{"compound": "C4H5Cl3O3", "space_group": "P-1, #2", "system": "at 6 GPa", "method": "N12-SX", "calculated minimum vertical band gap [eV]": 6.122}
{"compound": "BaCdPF", "space_group": "P4/nmm", "method": "HSE06@PBE", "calculated minimum vertical band gap [eV]": 1.863}
{"compound": "t-ZrO2", "observed": "ZrO2 (tetragonal, P42/nmc): smallest direct gap 5.87 eV (film, nanostructure, 5 nm layers in Al2O3 nanolaminate, Al2O3 absorption subtracted, optical transmission and reflection)", "method": "GW (G0W0 from PBE)", "calculated minimum vertical band gap [eV]": 5.680}
{"compound": "C8H9N3O2S2", "space_group": "P-1, #2", "method": "BEEF-vdW", "calculated minimum vertical band gap [eV]": 2.665}